Calculated properties

r2SCAN predicts that AuLaSi2 [No. 166] has a phonon-induced electrical resistivity parallel to the basal plane at room temperature of 42.49 uOhm cm, a ρc (phonon-limited, 300 K) of 55.97 uOhm cm, a λ of 0.247 and an electronic mean free path at room temperature of 13.06 nm.
r2SCAN gives Al3Co2Ru [No. 123] a phonon-induced electrical resistivity parallel to the basal plane at room temperature of 6.870 uOhm cm, a ρc (phonon-limited, 300 K) of 5.671 uOhm cm, a λ of 0.171 and an electronic mean free path at room temperature of 32.25 nm.
r2SCAN predicts that Ba2PdCuP2 [P-6m2] has a phonon-induced electrical resistivity parallel to the basal plane at room temperature of 21.55 uOhm cm, a ρc (phonon-limited, 300 K) of 12910 uOhm cm, a λ of 0.295 and an electronic mean free path at room temperature of 10.73 nm.
PBEsol predicts that Mg2ZrPt3 [P4/mmm] (on the lattice of Mg2TaPt3) has a phonon-induced electrical resistivity parallel to the basal plane at room temperature of 8.464 uOhm cm, a ρc (phonon-limited, 300 K) of 9.722 uOhm cm, a λ of 0.310 and an electronic mean free path at room temperature of 18.74 nm.